first intermediate in the aqueous cleavage of the Si-O bond of Si(OH)3-OSi(OH)3 (a cluster model of SiO2) by water (helped by acetic acid), 3 further explicit waters, etchant at 1 mol/L, associative path; at this point: adduct / ωB97M-V/SMD//B3LYP-D4 / bond order (Wiberg) of the Si–O linkage to the departing fragment 0.49 / IAO atomic charge at the Si centre 1.87 e / leaving O atom charge (IAO) -1.00 e
[Mn(C3H4N2)(H2O)5]²⁺(aq) ⇌ [Mn(C3H4N2)(OH)(H2O)4]⁺(aq) + H⁺(aq), ligand, in any protonation state: imidazole / ωB97M-V/C-PCM//B3LYP-D4 with no outer waters and a literature proton hydration energy (remark: the same calculation in ωB97M-V/SMD missed its lab check) / acidity constant pK_a at 25 °C 9.4
alpha-quartz SiO2 in P3221, Fe on Si's site, charge -2, spin 2, about C2 symmetry, nucleus: Fe with 4 O at 1.95 Å, part of the defect and with the most spin / HSE06 (remark: transition-metal guests' couplings missed their lab check; the orbital term is left out, and may be large) / isotropic ⁵⁷Fe hyperfine coupling constant A_iso -19.7 MHz / ⁵⁷Fe dipolar hyperfine parameter A_dip (A∥ = A_iso + 2A_dip) 5.99 MHz
Al-rich APB on (1 1 1) with R = 1/2[1 -1 1] in CsCl-type RuAl / RPBE (remark: not checked against measurements) / antiphase boundary (APB) energy in equilibrium with elemental Al -0.092 J/m²
a single Ru adatom on Cu(110) under 3% of biaxial compression / r2SCAN+rVV10 (remark: the adatom is metastable, as it's lower once it enters or rearranges the surface) / exchange-reaction energy with a surface atom -0.176 eV
two-atom system of uncharged Ru and Ir in free space, lowest-lying state found, central collision (b = 0), energy in the centre-of-mass frame / scalar-relativistic PBE0 (remark: not checked against measurements) / turning-point distance for a collision energy of 300 eV 0.956 Å / turning-point distance for a collision energy of 1000 eV 0.729 Å / turning-point distance for a collision energy of 3000 eV 0.536 Å
amorphous InGaZnO4, Zn atom (bonded to 4 O; 3.55 Å from the defect) at an O vacancy holding one H (charge +1; as H on metal; the missing O was bonded to 1 Ga and 2 Zn; nearest metals Zn at 1.8 Å, Zn at 2.6 Å, Ga at 3.5 Å, Zn at 3.6 Å and Zn at 3.6 Å) / r²SCAN (remark: such values missed their lab check; a learned potential made the glass; includes a lasting rearrangement of the glass) / C_Q(⁶⁷Zn) 36.9 MHz / electric field gradient asymmetry parameter 0.50
3R-MoS2 in R3m, substitutional Na on the Mo site / r2SCAN+rVV10 (remark: this charge state isn't settled) / minimum Na–S interatomic distance in charge state -1 2.57 Å / displacement of Na from the lattice site in charge state -1 0.03 Å
Si(100)-(2×1), with one Cl on each dimer atom, etch step (*Si)2(*SiCl)GeCl → the surface without it + GeCl2(g) (GeCl2 leaving, with its neighbour's Cl; Ge in place of the reacting Si atom), 1.18 nm² cell / rev-vdW-DF2//r2SCAN+rVV10 (remark: r2SCAN+rVV10 missed its lab check on desorption; for the first to leave a perfect terrace; other bonds change too) / ΔE_rxn (to separated products) 4.28 eV
SiH adsorbed on Si/Ti-terminated C54-TiSi2(131) (axes a < b < c) / RPBE//rev-vdW-DF2 (remark: the same calculation in rev-vdW-DF2 missed its lab check) / formation energy relative to SiH4(g) and H2(g) -0.66 eV
Ta3N5 in non-crystalline form, reaction Ta-N + H2O → Ta-OH + H-N of one molecule with one Ta-N bond, lowest of all such bonds tested / r2SCAN on r2SCAN+rVV10 geometries (remark: barely checked against measurements; a learned potential made the glass; probably about 0.2 eV too low, to judge by coupled cluster on molecules; the search is unsure in glasses with a metal; the molecule may have easier ways to react; the attacked bond doesn't fully break) / transition-state energy relative to the gas-phase molecule and pristine glass -0.14 eV
interstitial hydrogen just below the Co/Si-terminated (100) surface of CoSi, 1.3 H atoms/nm², lowest-energy site 2.15–4.3 Å below the surface / rev-vdW-DF2 / height of the hydrogen atom over the uppermost atoms of the pristine surface -3.46 Å / nearest-neighbor H–Co distance 1.65 Å / nearest-neighbor H–Si distance 2.09 Å / net Bader charge of H -0.24 e
gas-phase dissociative ionization e⁻ + Hf(MeCp)(NMe2)3 → Hf(MeCp)(NMe2)2⁺ + NMe2 + 2 e⁻ / r2SCAN-D4//ωB97X-D3(BJ) (remark: not checked against measurements) / thermodynamic threshold energy at 0 K 8.85 eV
wurtzite-structure GaN containing 16.7 at.% magnesium and 16.7 at.% hafnium relative to total cations, fully relaxed, single Ga32Mg8Hf8N48 SQS / r²SCAN (remark: the same calculation in r2SCAN+rVV10 missed its lab check) / high-frequency dielectric constant perpendicular to the c axis 5.55 / ε∞,∥ 5.74
fluorinated anatase TiO2(101) surface bearing 10.3 F per nm², reaction Ti* + 4 F* + 4 SiCl4(g) → Ti vacancy + TiCl4(g) + 4 SiFCl3(g) at a top Ti atom (originally bonded to 4 O and 2 F), surface unit cell of 1.16 nm² / rev-vdW-DF2//r2SCAN+rVV10 (remark: r2SCAN+rVV10 missed its lab check on which materials etch) / total reaction energy per atom removed 1.84 eV
amorphous In-Ga-Zn oxide (In:Ga:Zn = 2:1:1), O atom (bonded to 2 In and 1 Ga at 1.82 to 2.23 Å), defect-free, quenched sample 1 / r2SCAN with semicore states (remark: such values missed their lab check; a learned potential made the glass) / electric quadrupole coupling constant C_Q of the O-17 nucleus 4.42 MHz
SnCl4 adsorbed on the clean Co(0001) surface, coverage 1.19 per nm², reacted: split into Sn (on Co) and 4 × Cl (on Co), 4 Sn-Cl bonds opened / r2SCAN+rVV10 / nonlocal dispersion contribution to the adsorption energy -0.91 eV
AsI + I⁻ channel of DEA to gaseous AsI2 / ωB97M-V//ωB97X-D3(BJ) (remark: not checked against measurements) / thermodynamic threshold energy at 0 K -1.05 eV
gaseous AlClI, name: chloroiodoaluminium / ωB97M-V without VV10//ωB97X-D3(BJ) (remark: not checked against measurements) / orientationally averaged static electronic polarizability 12.4 Å³
reaction Rh(acac)(cod)* → Rh(cod)* + acac* on Rh(111) precovered with 1.3 acac per nm², 1.57 nm² cell, acac: acetylacetonate, cod: 1,5-cyclooctadiene / r2SCAN+rVV10//rev-vdW-DF2 (remark: the same calculation in rev-vdW-DF2 missed its lab check on clean surfaces' barriers; the slab's lower magnetic state isn't used) / forward activation barrier from the adsorbed reactant 0.55 eV / transition-state level on the energy profile, with the gas-phase reactant as zero -2.50 eV
amorphous In-Ga-Zn oxide (In:Ga:Zn = 3:1:2), In atom (bonded to 5 O at 2.04 to 2.21 Å), defect-free, quenched sample 3 / r²SCAN (remark: such values missed their lab check, which had only other elements; a learned potential made the glass; the sign means little, as η is near 1) / ¹¹⁵In quadrupolar coupling constant C_Q -283 MHz / electric field gradient asymmetry parameter 0.92
amorphous In-Zn oxide (In:Zn = 5:1), H atom (neighbours In at 1.87 Å (which has 4 O), In at 2.11 Å (5 O), In at 2.19 Å (5 O); nearest O at 2.54 and 2.57 Å) at an O vacancy holding two H (charge +1; as two H on metals; the missing O was bonded to 3 In; nearest metals In at 2.1 Å, In at 2.1 Å, In at 2.2 Å, Zn at 3.3 Å and Zn at 3.4 Å) / r²SCAN (remark: a learned potential made the glass; the structure isn't a minimum in HSE06; this form is never the stable one in HSE06) / isotropic hyperfine coupling a_iso(¹H) 7.3 MHz / A_min(¹H) (hyperfine principal value of smallest magnitude) 5.0 MHz / ¹H hyperfine coupling tensor principal component (intermediate in magnitude) 6.0 MHz / ¹H HFCC (largest-magnitude principal component) 10.7 MHz
hydroxylated (-111) surface of monoclinic HfO2 with 2.3 terminal and 2.3 bridging OH groups per nm², surface O atom (bonded to 3 Hf, and to Mg of the adsorbate; 1.2 Å below the adsorbate-free surface's top heavy atom) beside intact adsorbed MgCp2, adsorbate coverage of 0.76 per nm² / r2SCAN ΔSCF on r2SCAN+rVV10 geometries (remark: its lab check passed, but had no case like this; partly dissociated, with a bond stretched by over 18%) / O 1s core-level binding energy (CLBE, from the surface's pre-adsorption vacuum level, aligned to one measured peak) 534.97 eV / O 1s BE shift from the substrate signal -0.23 eV / ΔBE_initial(O 1s) vs. substrate peak -0.26 eV / O 1s XPS shift due to final-state effects, measured from the substrate's own peak 0.03 eV
CaF2 in Fm-3m, O interstitial / r2SCAN with HSE06 band edges (remark: a lower state may be missing; the guest may have taken a host atom's site; such peaks were too low in GaN) / vertical emission energy for radiative hole capture by the -2 state 3.44 eV